{"compound": "monoclinic (P21/c) Hf0.5Zr0.5O2 with Sr on 6.25% of the cation sites and Ta on 12.5% of the cation sites", "system": "stress-free, one quasi-random Hf13Zr13Ta4Sr2O64 cell", "method": "r²SCAN+rVV10", "average Bader charge of Ta [e]": 3.02, "average Bader charge of Hf [e]": 2.72, "average Bader charge of Zr [e]": 2.68, "average Bader charge of Sr [e]": 1.58, "average Bader charge of O [e]": -1.34}